Simulation summary

Crystal; Symmetry; Method; Remark; Result
CdZnSi2P4; I-4, no. 82; r²SCAN; -; "Cd RMS displacement per axis at 298 K 0.101 Å; Zn RMS displacement per axis at 298 K 0.098 Å; Si RMS displacement per axis at 298 K 0.078 Å; P RMS displacement per axis at 298 K 0.081 Å"
BaIn2Te4; Cccm, no. 66; r2SCAN and r2SCAN+rVV10; -; static relative permittivity 11.3
YCuMgTe3; P21/m; r2SCAN + spin-orbit coupling; The undoped crystal's own electrons and holes change the coefficient by 10 μV/K or more up to 10¹⁸ per cm³ at 600 K and up to 10¹⁹ at 900 K, and the second set's often at heavier doping and lower temperature too. Those values hang on the gap, and on giving electrons and holes the same relaxation time. r2SCAN usually makes a gap too narrow. HSE06 gives these bands a gap of 0.88 eV; "Seebeck coefficient S (undoped, DOS scattering, 300 K) -166 μV/K; Seebeck coefficient S (undoped, DOS scattering, 600 K) -148 μV/K; Seebeck coefficient S (undoped, DOS scattering, 900 K) -115 μV/K"
Ba5Nb2O9(O2); C2/c, no. 15; HSE06; -; "ε_inf 3.83; optical refractive index 1.96; birefringence δ 0.036; sub-bandgap reflectance 0.105; αe 33.8 Å³ per formula unit"